Simulation summary

ordered Mg0.25Zn0.75Se (No. 121); r2SCAN+rVV10; r2SCAN phonon thermal conductivity in the a direction at 300 K from Boltzmann transport theory 13.09 W/mK; b-axis lattice thermal conductivity at 300 K from the Boltzmann transport equation with r2SCAN 13.09 W/mK; κ_L,c(300 K) from DFT (r2SCAN) + phonon BTE 13.00 W/mK; phonon mean free path at 50% cumulative lattice thermal conductivity at 300 K (BTE, r2SCAN) 178.2 nm; r2SCAN-BTE orientationally averaged lattice thermal conductivity at 300 K in the isotopically pure limit 13.59 W/mK; four-phonon contribution to the total scattering rate of heat-carrying phonons at 300 K (dispersion-corrected r2SCAN) 15.5 %